Compound	Space group	Theory	ion-clamped dielectric constant (r²SCAN)
orthorhombic MgGeN$_2$	Pna2$_1$, No. 33	r²SCAN	4.64
CdZnSi2As2P2	P1	r²SCAN	10.41
BeAl$_2$SiN$_4$	I-4, No. 82	r²SCAN	4.27
KGaTe$_2$	I4/mcm, No. 140	r²SCAN	6.87
MgZnSi2N4	P21	r²SCAN	4.44
MgCo2S4	Fd-3m	r²SCAN	10.69
alarsite (AlAsO$_4$)	-	r²SCAN	2.56
CdIn$_2$GeN$_4$	Pnma, No. 62	r²SCAN	7.12
CaMg(TeO$_3$)$_2$	P2$_1$/c, No. 14	r²SCAN	4.02
LaTiSbO$_6$	P312, No. 149	r²SCAN	4.24
KTl2LaS3	P21/m	r²SCAN	5.63
NaTaS2	P63/mmc	r²SCAN	10.10